CoCl2(10-14), reaction Co(hfac)* + Cl* → Co vacancy + CoCl(hfac)(g) at a top Co atom (originally bonded to 5 Cl), 1.49 nm² cell by HSE06-D3(BJ)//r2SCAN+rVV10 (remark: not checked against measurements) → desorption energy of the etch product 2.19 eV
NiCl2 surface with (10-14) orientation, reaction Ni(py)2* + 2 Cl* → Ni vacancy + NiCl2(py)2(g) (py = pyridine) at a top Ni atom (originally bonded to 5 Cl), 1.44 nm² cell by rev-vdW-DF2//r2SCAN+rVV10 (remark: not checked against measurements; a structure isn't fully relaxed; another spin state is close in energy; its electronic state is in doubt) → desorption energy of the etch product 1.92 eV
α-AlF3 (01-12) surface with one additional AlF3 unit on it, reaction Al(HCOO)* + 2 F* → AlF2(HCOO)(g) at the added Al atom (originally bonded to 5 F), 1.92 nm² cell by RPBE//r2SCAN+rVV10 (remark: not checked against measurements; a state may be metastable) → desorption energy of the etch product 1.51 eV
CuCl2 surface with (001) orientation, reaction Cu(NMe3)2* + 2 Cl* → Cu vacancy + CuCl2(NMe3)2(g) at a top Cu atom (originally bonded to 4 Cl), 1.67 nm² cell by HSE06-D3(BJ)//r2SCAN+rVV10 (remark: not checked against measurements; a lower magnetic state may exist; a state may be metastable; its electronic state is in doubt) → desorption energy of the etch product 1.66 eV